First-principles data

When tetragonal HfZrGe2O8 [No. 82] is calculated with MACE-MPA-0+D3(BJ) (machine-learned potential), the V/N is 10.5 Å^3/atom.